## Li₂C₅O₅·2H₂O (C2/c, #15)
r2SCAN+rVV10 results
heat of formation: -1.10 eV atom⁻¹

## As₆S₅ (P1, #1)
HSE06 hybrid DFT results
computed lowest direct bandgap: 1.96 eV

## As4SeS2 (Pnma)
r2SCAN+rVV10 results
mean atomic volume: 26.9 Å³ per atom

## HfNi₂Zr₂ (Pnnm, #58), N interstitial (Nᵢ)
r2SCAN meta-GGA results
E_b of one added N atom: 4.28 eV
change in cell volume induced by one extra nitrogen atom: 0.8 Å³
change in total magnetization of the cell upon insertion of one N atom: 0.00 μB

## CsAgHfSe2S (P21/m)
a fit to the RPA's screening (on r2SCAN's bands) results
reciprocal screening length: 1.23 Å⁻¹

## larnite (dicalcium silicate), site: Ca2
r2SCAN+U ΔSCF results
Stokes shift of Ce(III) luminescence: 0.55 eV

## NaSn2I5 (Cmcm), (110) surface
r2SCAN meta-GGA results
specific surface energy: 0.06 J m⁻²

## NbP (P63/mmc)
r2SCAN meta-GGA results
mean atomic volume: 16.2 Å³ per atom

## Ge₂Ru₄Th (P4₂/mnm, #136)
r2SCAN meta-GGA results
mean atomic volume: 16.6 Å³ per atom

## CaN₉Na₇O₇Si₈ (P1, #1)
QSGW results
computed energy gap: 6.76 eV

## HgO₇Zn₆ (R3, #146)
r2SCAN meta-GGA results
lowest principal piezoelectric d coefficient (E ∥ polar axis): -6.5 pC/N
highest piezoelectric coupling k² for thickness-shear vibration: 16.6 %
maximum effective transverse piezoelectric coefficient e31,f: 1.29 C/m2
max. harvester FoM e31,f²/ε: 13.9 GPa

## Mg₂O₃Zn (P4/mmm, #123)
DD-r2SCANH with spin-orbit coupling results
bandgap difference (lowest direct − fundamental, DD-r2SCANH): 1.11 eV

## B₅Be₃Mo₄ (P6₃/mmc, #194), H interstitial (Hᵢ)
DFT-LDA results
E_b of one added H atom: -1.39 eV
change in cell volume induced by one extra hydrogen atom: 2.7 Å³
change in total magnetization of the cell upon insertion of one H atom: 0.00 μB

## C₂CaN₂Zr₃ (R3̄m, #166)
r2SCAN meta-GGA results
modulus of rigidity: 151 GPa
Young's modulus E: 361 GPa

## Rb2Mg2SbAs (P4mm)
r2SCAN meta-GGA results
volumetric mass density: 3.67 g/cm3
ΔE vs. competing phases: 15 meV atom⁻¹
atomisation energy per atom: 2.49 eV atom⁻¹

## CoGa₃Ni₁₂ (Im3̄m, #229)
r2SCAN meta-GGA results
modulus of rigidity: 94 GPa
Young's modulus E: 245 GPa